According to r²SCAN, orthorhombic CaVO$_{3}$ has a density of states within about 0.4 eV of the Fermi level of 0.399 states/eV per atom.

At the r²SCAN level, Mn1 Pt2 Zr1 [No. 47] (remark: not the ground state) shows a density of states within about 0.4 eV of the Fermi level of 0.790 states/eV per atom and a largest spin moment on one atom of 3.646 μB.